First-principles data

compound	symmetry	case	functional	result
Cu4P2Sc	R-3m, #166	-	r²SCAN+rVV10	formation energy -0.51 eV atom⁻¹
Ba2Ag6As5	I4/mmm	-	HSE	N(E) within ~0.4 eV of E_F 0.179 states/eV per atom
ordered Hf0.6Zr0.4N	Cm, #8	neutral V_{Hf} (site 2 of 3), calculated in a cell of 30 atoms	GGA-PBEsol	average outward displacement of the defect's nearest neighbors 0.253 Å; largest displacement magnitude among host-lattice atoms 0.275 Å
Bi3InSb2Te9	Cm, #8	-	SevenNet-0+D3(BJ) (machine-learned potential)	volume per atom 32.2 Å³/atom